{"compound": "gas-phase protolysis Pt(CH3)2(cod) + H2O2 → Pt(CH3)(OOH)(cod) + CH4", "system": "cod: 1,5-cyclooctadiene", "method": "ωB97X-D3(BJ)", "Pt-C distance (reacting bond in the first reactant) [Å]": 2.06, "Pt-C Mayer bond order (reacting bond in the first reactant)": 0.93, "Hirshfeld charge on the Pt in the first reactant [e]": 0.36, "H-O distance (reacting bond in the second reactant) [Å]": 0.97, "H-O Mayer bond order (reacting bond in the second reactant)": 0.98}
{"compound": "gas-phase protolysis Pt(CH3)2(NH2)Cp + NH3 → Pt(CH3)(NH2)2Cp + CH4", "method": "ωB97X-D3(BJ)", "Pt-C distance (reacting bond in the first reactant) [Å]": 2.05, "Pt-C Mayer bond order (reacting bond in the first reactant)": 0.93, "Hirshfeld charge on the Pt in the first reactant [e]": 0.52, "H-N distance (reacting bond in the second reactant) [Å]": 1.01, "H-N Mayer bond order (reacting bond in the second reactant)": 1.00}